First-principles data

When one impact of a neutral 35 eV Ar atom on Mo(110) covered by a half-monolayer O adlayer in threefold hollows, (2×1) periodicity (incident along the normal, on a line that passes 0.97 Å from Mo 0.1 Å below the top and 1.70 Å from Mo at the top, slab at 0 K, depths below the host's highest atom, negative above it) is calculated with r2SCAN molecular dynamics (remark: one trajectory, not a mean), the PE gain (t = 1 fs) is -0.04 eV, the PE gain (t = 6 fs) is -0.02 eV, the PE gain (t = 11 fs) is 0.24 eV, the PE gain (t = 16 fs) is 1.49 eV, the PE gain (t = 21.1 fs) is 7.99 eV and the PE gain (t = 25.4 fs) is 18.83 eV.
We ran harmonic transition-state theory on r2SCAN+rVV10//rev-vdW-DF2 on SiH<sub>3</sub>Cl* dissociation to SiH<sub>3</sub>* + Cl* on the Co/Si termination of CoSi(100), Cl-precovered at 8.5 nm⁻² (cell cross-section 1.17 nm^2) (remark: the same calculation in rev-vdW-DF2 missed its lab check on clean surfaces' barriers; the surface itself rearranges; an adsorbed state may be short-lived; the saddle has no imaginary mode on a rigid slab; the layer rearranges into a higher form than its reference, and a lower one may exist; the slab's lower magnetic state isn't used) and found that its lg(k<sub>fwd</sub>/s⁻¹) at 200 °C is -25.9, its lg(k<sub>fwd</sub>/s⁻¹) at 300 °C is -19.6 and its lg(k<sub>fwd</sub>/s⁻¹) at 400 °C is -15.2.
When a Zn atom (bonded to 5 O; 3.25 Å from the defect) at interstitial H (charge -1; as a hydroxyl; nearest metals Zn at 2.4 Å, Zn at 2.4 Å, Ga at 2.5 Å, Zn at 2.9 Å and Zn at 3.1 Å) in a-GaZnO (Ga:Zn = 1:2) is calculated with DFT-r2SCAN (remark: not checked against measurements; a learned potential made the glass; metals trap two of the electrons, and in HSE06 such forms are almost never as stable as charge +1; includes a lasting rearrangement of the glass; without the cell's charged background, about 0.2 eV higher per unit of positive charge; with the core hole its sign may differ), the initial-state ΔBE(Zn 1s) vs. the Zn mean in the defect-free film is -0.69 eV and the initial-state Zn 1s core-level binding energy shift relative to the same atom in the defect-free structure is -0.17 eV.
We ran LAK on r2SCAN geometries on a Zn atom (bonded to 4 O; 3.22 Å from the defect) at an O vacancy with one H 3.1 Å away (charge -1; as H on metal; the missing O was bonded to 1 In, 1 Ga and 2 Zn; the metals nearest to the vacant site are In at 1.7 Å, In at 2.1 Å, Zn at 2.2 Å, Ga at 2.7 Å and Zn at 3.2 Å) in a-InGaZnO (In:Ga:Zn = 1:1:2) (remark: such values missed their lab check; a learned potential made the glass; metals trap two of the electrons, and in HSE06 such forms are almost never as stable as charge +1; includes a lasting rearrangement of the glass) and found that its ⁶⁷Zn C_Q is 14.1 MHz.